{"formula": "Hf4SnPbAs6", "sg": "I-42m", "case": "+1.6% biaxial strain in the (100) plane", "xc": "r2SCAN", "min. optical phonon freq. at Γ (imag. as negative) [cm^-1]": -30.29}